Calculated properties

## Ag$_3$TeBr$_2$Cl$_6$ in C2/m
r2SCAN+rVV10 results
total spin magnetic moment with spin-orbit coupling: 0.35 μB per formula unit